Within PBE, CuAl5 (space group R-3c) is found to have a mass density of 3.482 g/cm³, a ⟨d_NN⟩ of 2.803 Å, a length of lattice vector a of 4.888 Å, a c lattice constant of 27.44 Å and a mean Cu-site bond distance (CN = 12) of 2.812 Å.
Within GLLB-SC, GeSi2C3 (space group P63mc) (on the lattice of TiSi2C3) is found to have a m_e* of 0.48 m_e.